Calculated properties

Ag2Cu3 in P4/nmm by DFT (PBEsol) → electronic DOS in a window of about ±0.2 eV centered on the Fermi energy 0.313 states/eV per atom
TiWSi in Pnma, (100) surface, 10.0 Å film by DFT-LDA → electronic DOS in a window of about ±0.2 eV centered on the Fermi energy 0.706 states/eV per atom
TaWS2Se2 in R3m by HSE06+D3(BJ) → electronic DOS in a window of about ±0.4 eV centered on the Fermi energy 0.287 states/eV per atom
TaNbC2 in R3m, (11-20) surface, 7.7 Å film by N12 → electronic DOS in a window of about ±0.2 eV centered on the Fermi energy 0.473 states/eV per atom
MnNi2Al3 in P4/mmm, (110) surface plane, 7.9 Å film by optPBE-vdW → electronic DOS in a window of about ±0.2 eV centered on the Fermi energy 0.496 states/eV per atom, spin polarisation near the Fermi level -5.98 %, largest on-site spin moment 2.924 Bohr magnetons
Co6NiCu3 in P3m1 by DFT (r2SCAN) → unit-cell edge length a 2.473 Å, c-axis lattice parameter 20.66 Å
ScHfZr2 in Pnma, (001) surface plane, 12.8 Å film by DFT (r2SCAN) → electronic DOS in a window of about ±0.2 eV centered on the Fermi energy 0.969 states/eV per atom
Hf4SnSe8Te2 in P3m1 by rev-vdW-DF2 → electronic DOS in a window of about ±0.4 eV centered on the Fermi energy 0.153 states/eV per atom
Sr4Zn3Ga in Pmm2, neutral Sr vacancy (next to 4 Ga and 3 Zn), 32-atom cell, from the pure elements by DFT (PBEsol) → E_f 1.91 eV
Hf2ZrNbN4 in Pmm2, ruthenium-on-niobium substitution, 1 in 4 by r2SCAN+SOC → electronic DOS in a window of about ±0.4 eV centered on the Fermi energy 0.301 states/eV per atom
Cu3Au-type Pd3Sn, lutetium-on-tin substitution, 25% Lu by DFT (r2SCAN) → unit-cell edge length a 4.014 Å, average nearest-neighbor distance at the 12-coordinate dopant site 2.852 Å, change in average atomic volume 1.014 %
BaPdS2 in Cmcm, (110) surface plane, 5.7 Å film by HSEsol → calculated energy band gap 1.71 eV
Ta3Pd in Pm-3n, zinc-on-palladium substitution, 1 in 8 by hybrid DFT (HSE06) → electronic DOS in a window of about ±0.4 eV centered on the Fermi energy 0.702 states/eV per atom
Ti3VC3 in Cmcm by DFT-LDA → electronic DOS in a window of about ±0.4 eV centered on the Fermi energy 0.466 states/eV per atom
Mn in P63/mmc, (0001) surface, 9.9 Å film by DFT (r2SCAN) → surface energy 2.92 J/m^2
PtCu2 in I41/amd by hybrid DFT (HSE06) → electronic DOS in a window of about ±0.4 eV centered on the Fermi energy 0.310 states/eV per atom